Simulation summary

PBE+rVV10L gives a neutral niobium self-interstitial in C2 Ga1 Nb1 (P63mc, #186) (32-atom cell, μi = μi(pure element)) (remark: doubtful: it includes the strain energy of another functional's geometry) a formation energy of 0.73 eV.
SevenNet-l3i5 (machine-learned potential) predicts that a neutral selenium monovacancy in Cu1 Ga1 S1 Se1 (Cc, #9) (in-plane biaxial strain of +0.75%, (001)-oriented ({001} in the tetragonal setting), supercell size 32 atoms, elemental reference states) has a formation energy of 2.26 eV.
r2SCAN predicts that a neutral S-on-Pt antisite (site 3 of 3) in SnPt3S4Se4 (P2/m) (24-atom cell, from the pure elements) (remark: doubtful: it includes the strain energy of another functional's geometry) has a formation energy of 3.21 eV.
PBEsol predicts that a neutral barium monovacancy in Ba2 Hf1 O6 Zr1 (P4/mmm, #123) (30-atom cell, μi = μi(pure element)) has a formation energy of 8.73 eV.
PET-OMAD-S (machine-learned potential) predicts that a neutral sulfur monovacancy in Pb2 S1 Se1 (P4/nmm, #129) (32-atom cell, μi = μi(pure element)) (remark: doubtful: it includes the strain energy of another functional's geometry) has a formation energy of 2.28 eV.
PW91 predicts that a neutral mercury monovacancy (site 2 of 3) in Cd3 Hg3 Se2 Te4 (P3m1, #156) (36-atom cell, μi = μi(pure element)) (remark: doubtful: it includes the strain energy of another functional's geometry) has a formation energy of 2.40 eV.
LDA predicts that neutral tungsten on the niobium site in Nb1 Se4 W1 (Pmmn, #59) (24-atom cell, μi = μi(pure element)) (remark: doubtful: it includes the strain energy of another functional's geometry) has a formation energy of 1.04 eV.
PBEsol gives a neutral vanadium monovacancy (site 1 of 2) in Hf1 O8 Ti1 V2 (Cmm2, #35) (24-atom cell, μi = μi(pure element)) a formation energy of 7.09 eV.
PBE+D3(BJ) gives a neutral magnesium monovacancy in hexagonal cesium magnesium trichloride (P63/mmc, #194) (30-atom cell, μi = μi(pure element)) (remark: doubtful: it includes the strain energy of another functional's geometry) a formation energy of 7.89 eV.
r2SCAN predicts that a neutral O vacancy (site 1 of 4) in AgFeMo2O8 (P2) (24-atom cell, from the pure elements) (remark: not the ground state; doubtful: it includes the strain energy of another functional's geometry) has a formation energy of 3.26 eV.
MS2 predicts that a neutral niobium self-interstitial in Nb1 Te4 W1 (P-6m2, #187) (24-atom cell, μi = μi(pure element)) (remark: doubtful: it includes the strain energy of another functional's geometry) has a formation energy of 0.87 eV.
r2SCAN predicts that a neutral Nb vacancy (6-fold site) in Zr2Nb3SiCN3 (Cm) (30-atom cell, from the pure elements) has a formation energy of 1.73 eV.